First-principles data

| Crystal | Space group | Theory | Remark | Result |
|---|---|---|---|---|
| GaKS3 | Cmc21, No. 36 | BEEF-vdW | - | reciprocal of the direction-averaged inverse hole effective mass 1.624 m_0 |
| HgNa2SiSe4 | I-42m, No. 121 | r2SCAN+SOC | - | reciprocal of the direction-averaged inverse hole effective mass 0.943 m_0 |
| MgNaAsO4 | I-4, No. 82 | LDA | doubtful | reciprocal of the direction-averaged inverse hole effective mass 7.569 m_0 |
| ordered Cs2S0.5Te0.5 | R-3m, No. 166 | r²SCAN | doubtful | reciprocal of the direction-averaged inverse hole effective mass 2.411 m_0 |
| IrCdRbI2Br2Cl2 | P1, No. 1 | BEEF-vdW | doubtful | reciprocal of the direction-averaged inverse hole effective mass 2.370 m_0 |
| HgBeS2 | P-4m2, No. 115 | GLLB-SC | - | reciprocal of the direction-averaged inverse hole effective mass 0.389 m_0 |
| CdK2SiSe4 | I-42m, No. 121 | rSCAN | - | reciprocal of the direction-averaged inverse hole effective mass 1.271 m_0 |
| NaLaLi2Cl6 | R3 | GGA-PBEsol | doubtful | reciprocal of the direction-averaged inverse hole effective mass 1.792 m_0 |
| Mg4SSe2Te | P-4m2 | LDA | doubtful | reciprocal of the direction-averaged inverse hole effective mass 0.669 m_0 |
| AlGa5InSb7 | R3m, No. 160 | r²SCAN | doubtful: the gap is so narrow that the bands may be inverted | reciprocal of the direction-averaged inverse hole effective mass 0.076 m_0 |
| Ag2ScGaSe2Te2 | C2 | GGA-PBEsol | - | reciprocal of the direction-averaged inverse hole effective mass 0.561 m_0 |
| Zn2Cd6SSe7 | P3m1, No. 156 | GGA-PBEsol | - | reciprocal of the direction-averaged inverse hole effective mass 0.215 m_0 |
| RhRbS2 | R-3m, No. 166 | TASK | - | reciprocal of the direction-averaged inverse hole effective mass 1.157 m_0 |
| AlLaF6 | Fm-3m, No. 225 | GGA-PBEsol | doubtful | reciprocal of the direction-averaged inverse hole effective mass 5.623 m_0 |
| BeCaSbH | P3m1, No. 156 | LDA | - | reciprocal of the direction-averaged inverse hole effective mass 0.798 m_0 |
| Al2BPAs2 | P3m1, No. 156 | r²SCAN | - | reciprocal of the direction-averaged inverse hole effective mass 0.266 m_0 |
| GaAlSe2 | P-6m2 | rVV10 | - | reciprocal of the direction-averaged inverse hole effective mass 0.237 m_0; isotropic shear modulus μ (Hill approximation) 18.00 GPa; Young's modulus E in the Hill approximation 45.42 GPa; stiffness matrix element C11 87.98 GPa; stiffness matrix element C12 25.23 GPa |
| Sn3ZnO4 | Pmm2, No. 25 | LDA | - | reciprocal of the direction-averaged inverse hole effective mass 0.581 m_0 |
| Ca3AsF3 | P21/m, No. 11 | HSE | doubtful | reciprocal of the direction-averaged inverse hole effective mass 0.790 m_0 |
| PbK3Se3 | C2/m, No. 12 | r²SCAN | doubtful | reciprocal of the direction-averaged inverse hole effective mass 0.665 m_0 |
| Al3Sb2As | Cm, No. 8 | optPBE-vdW | - | reciprocal of the direction-averaged inverse hole effective mass 0.206 m_0 |
| SrSiSO6 | P312 | r²SCAN | doubtful | reciprocal of the direction-averaged inverse hole effective mass 4.827 m_0 |
| InTiF5 | Imm2 | r²SCAN | - | reciprocal of the direction-averaged inverse hole effective mass 0.920 m_0 |
| Cs2SiCl5I | I4mm, No. 107 | GGA-PBEsol | - | reciprocal of the direction-averaged inverse hole effective mass 1.033 m_0; isotropic shear modulus μ (Hill approximation) 6.11 GPa; Young's modulus E in the Hill approximation 15.37 GPa; stiffness matrix element C11 21.93 GPa; stiffness matrix element C12 5.79 GPa |